Simulation summary

When the reaction N-H* + SiMe(NMe2)3 → N-SiMe(NMe2)2* + HNMe2 (first ligand exchange) on β-Si3N4(0001) with 6.0 NH2 and 6.0 NH per nm² (1.50 nm² cell) is calculated with HSE06-D3(BJ)//r2SCAN+rVV10 (remark: r2SCAN+rVV10 missed its lab check on barriers), the activation energy from the adsorbed state is 2.10 eV, the saddle-point energy relative to the separated reactants is 1.39 eV, the backward barrier from the adsorbed products is 2.27 eV and the overall energy barrier including desorption (largest rise from any state to a later one) is 2.10 eV.
When the elementary step TiI₄* + AlI₃* → AlI₄* + TiI₃* on the Al-terminated (110) surface of γ-TiAl is calculated with harmonic transition-state theory on RPBE//rev-vdW-DF2 (remark: may include the slab's own magnetism; close to its periodic image, so may depend on the cell's size; only an estimate, as no saddle converged; a reactant or product has no intact minimum), the lg(k_rev/s⁻¹) at 300 °C, site-normalised, unit coverages is 10.1.
We ran rev-vdW-DF2//r2SCAN+rVV10 on the reaction O-H* + Mo(NtBu)2(NMe2)2 → O-Mo(NtBu)2(NMe2)* + HNMe2 (Mo(NtBu)2(NMe2)2 = bis(tert-butylimido)bis(dimethylamido)molybdenum) on amorphous SiO₂ with 4.1 OH/nm² (in-plane cell area 1.45 nm²) (remark: not checked against measurements; one patch of a glass that a learned potential made; the slab has a lower form) and found that its reaction energy with the products still adsorbed, referenced to the separated reactants is -1.98 eV, its reaction energy including product desorption, relative to the separated reactants is -1.34 eV and its E_des of the gaseous product is 0.64 eV.
When CFCO adsorbed on Ru(0001) is calculated with r2SCAN+rVV10//rev-vdW-DF2 (remark: the same calculation in rev-vdW-DF2 missed its lab check), the ΔE_form (ref. H₂O(g), CH₄(g), HF(g), H₂(g)) is 3.33 eV.
We ran r2SCAN+rVV10 on wurtzite-structure ZnO containing 8.33 at.% sodium and 8.33 at.% aluminum relative to total cations (0 GPa, Zn₄₀Na₄Al₄O₄₈ quasirandom supercell, single configuration, one polar domain) (remark: not checked against measurements) and found that its stress-form piezoelectric constant (e33) is 1.33 C/m², its stress-form piezoelectric constant (e31) is -0.58 C/m², its stress-form piezoelectric constant (e15) is -0.49 C/m² and its e31,f is -1.32 C/m².
We ran transition-state theory with Eckart tunneling on r2SCAN-D4//ωB97X-D3(BJ) on the bimolecular gas-phase exchange GeCl₄ + SiH₂Cl₂ → GeHCl₃ + SiHCl₃ (remark: not checked against measurements) and found that its log10 rate constant (cm3 molecule-1 s-1, 100 °C, high-P limit) is -36.1, its log10 rate constant (cm3 molecule-1 s-1, 200 °C, high-P limit) is -31.6, its log10 rate constant (cm3 molecule-1 s-1, 300 °C, high-P limit) is -28.7 and its log10 rate constant (cm3 molecule-1 s-1, 400 °C, high-P limit) is -26.7.
We ran GGA-PBEsol on Ti-doped polar orthorhombic Hf₀.₅Zr₀.₅O₂ (Pca2₁) with Ti on 12.5% of cation sites ((111) film, ε_xx = ε_yy = 0%, single SQS cell (Hf₁₄Zr₁₄Ti₄O₆₄)) (remark: not checked against measurements) and found that its average clamped static dielectric constant is 29.1, its static dielectric constant perpendicular to the film plane at constant strain is 28.1, its mean high-frequency relative permittivity is 5.61, its ε_11^S (static, a = long axis) is 24.6, its static dielectric constant along b at fixed strain is 32.0 and its clamped static relative permittivity along the polar axis c is 30.8.
We ran GGA-PBEsol on C-doped polar orthorhombic ZrO₂ (Pca2₁) with C on 3.12% of cation sites (zero stress, one Zr₃₁CO₆₄ SQS supercell, coherent switching, oxygen moving across the cation planes, Pbcm pathway) (remark: the same calculation in r2SCAN+rVV10 missed its lab check; real films switch at far lower fields) and found that its theoretical intrinsic coercivity from the steepest slope of the polarization-reversal path, forward is 24.1 MV/cm and its theoretical intrinsic coercivity from the steepest slope of the polarization-reversal path, backward is 32.1 MV/cm.
When a Zn atom (bonded to 4 O; 3.30 Å from the defect) at an O vacancy holding one H (charge -1; as H on metal; the missing O was bonded to 1 Ga and 3 Zn; nearest metals Zn at 1.4 Å, Zn at 1.9 Å, Zn at 2.0 Å, Ga at 2.3 Å and Zn at 3.3 Å) in amorphous Ga-Zn oxide (Ga:Zn = 1:5) is calculated with HSE06 on r2SCAN geometries (remark: such values missed their lab check; a learned potential made the glass; it may ionize in a larger cell; metals trap two of the electrons, and in HSE06 such forms are almost never as stable as charge +1), the ⁶⁷Zn NMR quadrupolar coupling parameter C_Q is 20.4 MHz.
We ran HSE06 on r2SCAN+rVV10 geometries on a bilayer of WSSe (S-W-Se from the bottom) in AbA BcB stacking (stacking sequence read from the bottom up, capital letters denote anions) (remark: not checked against measurements) and found that its calculated electronic band gap is 1.5 eV.
When an O atom (bonded to 2 Si at 1.59 to 1.64 Å with an angle of 155°; 2.7 Å from the defect's centre; 0.3 Å into the amorphous SiO2 from the interface) at an O vacancy with added N (charge -1; 0.1 Å into the Si0.5Ge0.5 from the interface) in a stack of SiO2 on Si0.5Ge0.5(001) strained to Si is calculated with r2SCAN ΔSCF on HSE06 geometries (remark: atoms' shifts narrowly missed their lab check; one small model of the interface; the alloy is an ordered stand-in; includes a wider rearrangement of the stack; atoms move off their sites), the O 1s CLS vs. mean BE inside defect-free a-SiO₂ is -1.63 eV.
We ran rev-vdW-DF2//r2SCAN+rVV10 on the removal of one surface atom as SiF4(g) on F adsorbed on clean Si(100)-p(2×2) with tilted dimers, 3.4 atoms/nm² (1.18 nm² slab cell) (remark: not checked against measurements; an upper bound) and found that its lowest removal energy found among the sites, with any ligands supplied by the surface is 3.83 eV.